DFT results

an orthorhombic (Pca2_1) Hf0.5Zr0.5O2(001) ferroelectric capacitor with O-terminated IrO2(100) electrodes at zero bias (8 cation planes thick, ordered alloy, rutile IrO2 strained to fit the film, abrupt single-domain model, polarization counted from cubic fluorite, with 1/2 O added and 1/2 H added for each outermost cation at its top interface, polarized away from the top interface) was studied in PBEsol with a finer k-mesh on r²SCAN+rVV10 geometries (remark: not checked against measurements; the reference film became distorted at an interface; includes any change in the interface's reconstruction), where its reaction energy for hydroxylating the stoichiometric interface from O2 and H2 at 0 K, uncorrected equals -0.85 eV per OH added.